Computed values

InAlP₂ in P-4m2, beryllium on the indium site by r²SCAN with HSE06 band edges + a hydrogenic model with r²SCAN's band mass (remark: this method missed its lab check) => transition level ε(0/−) measured from the VBM 0.06 eV, transition level ε(0/−) measured down from the CBM 2.21 eV
tetragonal polymorph of HfO₂ (P42/nmc) with 12.5% of its cations replaced by Y, one cation plane normal to the polar phase's b axis being filled before the adjacent one is started, and 3.12% of its O sites left vacant to balance the charge, stress-free, Hf28Y4O62 cell by DFT-PBEsol (remark: the same calculation in r2SCAN+rVV10 missed its lab check; the tetragonal cell is distorted, and is tetragonal only on average) => ⟨ε^S⟩, static relative permittivity 27.2, minimum principal value of the static relative permittivity tensor at fixed strain 23.6, intermediate principal static κ at fixed strain 27.1, maximum principal value of the clamped static dielectric tensor (constant strain) 31.1
ZnO, lithium on the zinc site next to lithium on the zinc site, in its lowest form at each charge by DD-r²SCAN (remark: not checked against measurements) => transition level ε(0/−) measured from the VBM 0.74 eV, pressure coefficient of ε(0/-1) − E_V -32 meV/GPa, rate of change with pressure of E_C − E_T for the (0/-1) level 47 meV/GPa
shorted SrNbO₃(001)/KNbO₃(001)/SrNbO₃(001) MFM stack (tetragonal P4mm ferroelectric, SrO electrode termination), 17 cation planes thick, ending in NbO2, cubic perovskite SrNbO3 strained to fit the film, started as one domain, polarity named as it started by HSE06 band edges on the r²SCAN+rVV10 line-up (remark: this method missed its lab check; the film split into two opposed domains, so its polarization and field are only means; sensitive to the k-mesh; carriers spilled into the film in r2SCAN+rVV10, so barriers and fields reflect a pinned band edge, not the interface; rough, as the potential in the film isn't linear) => n-type Schottky barrier with polarisation pointing away from the interface -0.26 eV, electron barrier height for polarization directed toward the interface -0.16 eV, Schottky barrier for holes Φ_Bp (P away from the contact) 3.15 eV, E_F − E_V at the interface that the polarisation points towards 3.04 eV